Simulation summary

β-ZrI2 by r²SCAN with spin–orbit coupling -> SOC-induced valence-band spin splitting 14 meV, conduction-band spin splitting 6 meV
silver zinc indium sulfide (AgZn2InS4) (space group I-42m, tetragonal) by r²SCAN with spin–orbit coupling -> SOC-induced valence-band spin splitting 0.00 meV, conduction-band spin splitting 0.00 meV
PbNa2TeSe (space group Cmcm, orthorhombic) by r²SCAN with spin–orbit coupling -> SOC-induced valence-band spin splitting 0.00 meV, k-linear spin-splitting coefficient of the valence band 0.00 eV Å, conduction-band spin splitting 0.00 meV, k-linear conduction-band spin-splitting coefficient 0.00 eV Å
Sc4SrSi5O17 (space group P2_1/m, monoclinic) by r²SCAN with spin–orbit coupling -> SOC-induced valence-band spin splitting 0.00 meV, k-linear spin-splitting coefficient of the valence band 0.00 eV Å, conduction-band spin splitting 0.00 meV, k-linear conduction-band spin-splitting coefficient 0.00 eV Å